Computed values

compound & space group & system & theory & remark & result \\
\hline
zinc-blende Si0.5Sn0.5 & - & +1.5% biaxial strain parallel to (111), zero out-of-plane strain & rMS-RPBEl & - & calculated min. direct gap 0.567 eV \\
Pd3Ni2GeSi4 & Amm2 & - & SevenNet-0 (machine-learned potential) & doubtful: it relaxed to a cell whose proportions differ from the given one's by over 8% & atomic volume 14.6 A^3/atom \\
ordered AsSbS0.5Te2.5 & - & two-dimensional (2D) nanosheet & r²SCAN & doubtful: it includes the strain energy of another functional's geometry & ΔHf -0.04 eV per atom \\
MgC2 & P4_2/mnm & -0.8% equibiaxial strain in (001) & HSE & - & lattice strain Δd/d0 of the (001) planes 0.562 % \\
C7H13ClN2O5 & P21/c & +1.2% shear strain between [001] and [010] & HSE06+D3(BJ) & doubtful: the cell isn't fully relaxed & calculated min. direct gap 6.365 eV; τ 0.039 GPa \\
α-B2O3 & - & ε_[0001] = +3%, uniaxial & r²SCAN & - & electron effective mass 1.55 m₀ \\
La2PdCdSb2O2 & P-4m2 & - & MACE-MPA-0 (machine-learned potential) & - & C44 33.39 GPa; VRH Poisson's ratio 0.315; longitudinal sound speed in the polycrystalline material 3.880 km/s; polycrystalline transverse sound velocity 2.015 km/s; ΘD (elastic) 240.6 K \\
C10H12Br2CuN4O2 & P-1 & at 4 GPa & BEEF-vdW & - & largest local magnetic moment (spin contribution) 0.463 μ_B \\
MoTa2SnSe8 & P2/m & - & rev-vdW-DF2 & - & atomic volume 22.8 A^3/atom \\
C16H16N2S4 & P-1 & - & DD-RSH-CAM & - & calculated min. direct gap 4.544 eV \\
Ag2Au6GeSb & C2 & - & HSE & - & calculated energy band gap 0.00 eV \\
ordered Cu2In0.5Al0.5 & C2/m & - & PBEsol+D3(BJ) & - & DOS near EF (about ±0.2 eV) 0.220 states/eV per atom \\